Simulation summary

Within DD-PBE0 on HSE06 geometries, Si at the Al position adjacent to Ca at the Al position (Si_Al–Ca_Al) in sapphire (Al2O3) (charge +1, spin 1/2, about C1 symmetry, nucleus: Ca with 6 O at 2.06 to 2.36 Å, part of the defect, 4.07 Å from the atom with the most spin) (remark: the isotropic part lacks core polarization) is found to have an a_iso for calcium-43 of -12.7 MHz and an anisotropic ⁴³Ca hyperfine constant b (A∥ = a + 2b) of -3.38 MHz. An interstitial Cu atom adjacent to Ca at the Hf position (Cu_i–Ca_Hf) in monoclinic HfO2 (P21/c) (charge 0, spin 1/2, about C1 symmetry, nucleus: Ca with 7 O at 2.19 to 2.40 Å and 1 Cu at 2.52 Å, part of the defect, 2.52 Å from the atom with the most spin) was studied in r2SCAN on HSE06 geometries (remark: the isotropic part lacks core polarization), where its a_iso for calcium-43 equals 1.62 MHz and its anisotropic ⁴³Ca hyperfine constant b (A∥ = a + 2b) equals -0.08 MHz. Ca on Ga's site next to Fe on Ga's site in β-Ga2O3 (C2/m) (charge -1, spin 5/2, on the Ga site with 6 O at a mean 2.00 Å and the Ga site with 6 O at a mean 2.00 Å, about C1 symmetry, nucleus: Ca with 6 O at 2.16 to 2.31 Å, part of the defect, 3.08 Å from the atom with the most spin) was studied in HSE (remark: the isotropic part lacks core polarization), where its a_iso for calcium-43 equals -0.41 MHz and its anisotropic ⁴³Ca hyperfine constant b (A∥ = a + 2b) equals -0.17 MHz. Within HSE, In at the Ga position adjacent to Ca at the Ga position (In_Ga–Ca_Ga) in alpha-GaN (charge 0, spin 1/2, about C1 symmetry, nucleus: Ca with 4 N at 2.20 to 2.26 Å, part of the defect, 2.26 Å from the atom with the most spin) (remark: the isotropic part lacks core polarization) is found to have an a_iso for calcium-43 of -12.1 MHz and an anisotropic ⁴³Ca hyperfine constant b (A∥ = a + 2b) of -7.07 MHz.